Simulation summary

r2SCAN run on InAl3As4 (P-43m, cubic), tantalum interstitial, an ordered alloy (remark: the spin is unsure; a lower state may be missing) finished: local moment on the Ta atom (charge 0, in its PAW sphere) = 0.54 μB